Crystal, Space group, Case, Theory, Remark, Result
3C-SiC, -, "S(C), defect charge +1, spin moment 1 μB, 1×10²⁰ defects per cm³, phonon-electron scattering not included", HSE06 (partly with r²SCAN force constants) + T-matrix and Boltzmann transport, the same calculation in r2SCAN missed its lab check on dopants that give free carriers; the defect's scattering is probably a little low; leaves out scattering by the defect's spin or reorientation, mean phonon-defect scattering rate at 2 THz (force-constant perturbation only) 0.048 ns⁻¹; mean phonon-defect scattering rate at 3 THz (force-constant perturbation only) 0.28 ns⁻¹; mean phonon-defect scattering rate at 4 THz (force-constant perturbation only) 1.1 ns⁻¹; mean phonon-defect scattering rate at 6 THz (force-constant perturbation only) 11 ns⁻¹; mean phonon-defect scattering rate at 8 THz (force-constant perturbation only) 100 ns⁻¹; mean phonon-defect scattering rate at 12 THz (force-constant perturbation only) 67 ns⁻¹
[In(C6H5N3)2(H2O)4]³⁺(aq), -, "octahedral, singlet, ligand bound by 2 ring N, protonated at ring N ×2; ligand, in any protonation state: benzotriazole", ωB97M-V/SMD//B3LYP-D4 with 12 explicit outer waters, -, intrinsic atomic orbital charge summed over the explicit outer waters 0.79 e
GaAlSb2, P-4m2, "interstitial Mo, an ordered alloy, with the pure elements as reservoirs", HSE06, a lower state may be missing; a hybrid suits this metal reservoir poorly; not checked against measurements, defect formation energy with EF halfway between the VBM and CBM 2.92 eV; lowest-formation-energy charge state at midgap 0.00 e; E_form at the VBM (q = +2) 2.37 eV; E_form at the VBM (q = +1) 2.42 eV; E_form at the VBM (q = 0) 2.92 eV
HfSiO4, #141, "Ti(Hf)-Al(Si) complex, charge +2, spin 3/2, about C1 symmetry, nucleus: Ti with 7 O at 1.93 to 2.30 Å, part of the defect, 4.64 Å from the atom with the most spin", HSE06, "transition-metal guests' couplings missed their lab check; the orbital term is left out, and may be large", ⁴⁷Ti anisotropic hyperfine coupling b (A∥ = a + 2b) 0.08 MHz
CoSi, #198, "free-standing 1.1 nm thick (100) film, film of 20 atomic layers, two mixed Co/Si surfaces cut 0.87 Å above the underlying Co/Si layer, top surface covered with an ordered nitrogen adlayer of 5.2 atoms nm⁻²", PBEsol on rescaled r²SCAN geometries, this method missed its lab check on elements' work functions, "electron work function W, mean of the top and bottom sides 5.18 eV"
the reaction SiH3CH3* → CH3* + SiH3* on Si-terminated TaSi2(10-12) precovered with 7.9 Br per nm², -, 1.53 nm² cell, optB88-vdW//rev-vdW-DF2, "the same calculation in rev-vdW-DF2 missed its lab check on clean surfaces' barriers; the layer has a lower arrangement that the search missed; the surface itself rearranges; the layer rearranges into a higher form than its reference, and a lower one may exist; may include a further rebuilding of the surface; the clean surface's value is doubtful", "TS energy shift, covered minus clean surface, gas-referenced 3.22 eV"
amorphous In-Zn mixed oxide with a molar In-to-Zn ratio of 1:5, -, "O atom (bonded to 4 Zn; 2.66 Å from the defect) at interstitial H (charge -1; as a hydroxyl; nearest metals Zn at 2.4 Å, Zn at 2.4 Å, Zn at 2.5 Å, Zn at 2.6 Å and Zn at 2.6 Å)", r2SCAN, "not checked against measurements; a learned potential made the glass; it may ionize in a larger cell; metals trap two of the electrons, and in HSE06 such forms are almost never as stable as charge +1; includes a lasting rearrangement of the glass; without the cell's charged background, about 0.2 eV higher per unit of positive charge; with the core hole its sign may differ", "O 1s binding energy shift without final-state effects, relative to the O average in the defect-free film -0.07 eV; initial-state O 1s core-level binding energy shift relative to the same atom in the defect-free structure 0.00 eV"
amorphous InGaZnO_x (In/Ga/Zn molar ratio 3/1/1), -, "Zn atom (neighbours O at 1.98, 2.02 and 2.05 Å; H at 1.63 Å; nearest metal Ga at 2.90 Å; 1.63 Å from the defect) at interstitial H (charge -1; as H on metal; nearest metals Zn at 1.6 Å, Ga at 1.8 Å, In at 3.1 Å, In at 3.3 Å and In at 3.3 Å)", HSE06 ΔSCF on r²SCAN geometries, "not checked against measurements; a learned potential made the glass; usually not the lowest form at this charge; without the cell's charged background, about 0.2 eV higher per unit of positive charge", Zn 2p core-level binding energy shift relative to the Zn average in the defect-free film 0.04 eV
MoO2Cl* → MoOCl* + O* step on Mo3Si(110) with Si termination and 8.9 O per nm² preadsorbed, -, 1.35 nm² surface supercell, rev-vdW-DF2, "this method missed its lab check on clean surfaces' barriers; the surface itself rearranges; the layer rearranges into a higher form than its reference, and a lower one may exist; the layer has a lower arrangement that the search missed; the barrier may be far too high, as the path may not begin at the reactant's lowest pose", transition-state energy relative to the adsorbed reactant 0.60 eV
monoclinic HfO2, -, "Sn(Hf)-S(O) complex, charge -1, spin 1/2, on the O site with 3 Hf at a mean 2.08 Å, about C1 symmetry, nucleus: Sn with 4 O at 2.04 to 2.27 Å and 1 S at 2.38 Å, part of the defect and with the most spin", PBEsol on HSE06 geometries, this charge is never the stable one; the isotropic part lacks core polarization, ¹¹⁹Sn isotropic hyperfine parameter -18982 MHz; A_dip(¹¹⁹Sn) (A∥ = A_iso + 2A_dip) -50.2 MHz
Zn2SnO4 (P4122) with 6.25% of the Zn sites occupied by Hf (1.5×10²¹ cm⁻³), -, "ordered array of neutral impurities, 6 nearest-neighbor O, pure host's r2SCAN lattice, local symmetry 2, spin-orbit coupling neglected", HSE06 on r²SCAN geometries, "this method missed its lab check; another form is close in energy, and other methods may prefer it", EF − EV 4.965 eV; blue shift of the absorption edge 1.741 eV; electron conductivity effective mass 0.577 mₑ; intraband plasma frequency 2.72 eV
amorphous Ga-Zn mixed oxide with a molar Ga-to-Zn ratio of 1:5, -, "O atom (bonded to 1 Ga and 3 Zn; 3.46 Å from the defect) at an O vacancy with one H 2.3 Å away (charge -1; as H on metal; the missing O was bonded to 2 Ga and 1 Zn; the metals nearest to the vacant site are Ga at 1.6 Å, Ga at 1.8 Å, Zn at 2.5 Å, Zn at 2.9 Å and Zn at 3.3 Å)", HSE06 on r²SCAN geometries, "such values missed their lab check; a learned potential made the glass; metals trap two of the electrons, and in HSE06 such forms are almost never as stable as charge +1; the sign means little, as η is near 1", ¹⁷O QCC (C_Q) 2.65 MHz